Simulation summary

Crystal & Space group & Method & Enthalpy of mixing ΔH$_{mix}$ from the C2/m end members Sc$_{2}$CuC$_{2}$ and Sc$_{2}$CrC$_{2}$ [meV/atom] \\
\hline
Sc4CrCuC4 & Cm & r2SCAN & -70.99 \\